DFT results

At the PBE level, a film, in (001) orientation, of GeO2 (germanium oxide) (≈9-Å-thick layer) shows an ionization potential (IP) of 7.0 eV.

At the PBE level, orthorhombic YCoNi4 [Cmmm] (remark: doubtful: it includes the strain energy of another functional's geometry) shows an YNi5–YCo5 mixing energy (P6/mmm endmembers as reference) of 9.618 meV atom⁻¹.

According to HSE06, arsenic on the oxygen site (As_O) (site 5 of 5) in monoclinic SiO2 (silicon dioxide) [C2] (1 of 24 replaced) (remark: doubtful) has a computed widest band gap in the vicinity of the Fermi level of 2.578 eV. Experimentally, undoped SiO2 (phase not stated) has a band gap of 9.0 eV (300 K).

According to r2SCAN, the (110) surface of Li2ZnGe [F-43m] (10.8 Å film) (remark: doubtful: it includes the strain energy of another functional's geometry) has a surface energy per unit area of 0.7 J/m2.